Computed values

WMoO6 (P21/c) by r2SCAN+U → rigidity modulus 45.9 GPa, Young's modulus (Y) 99 GPa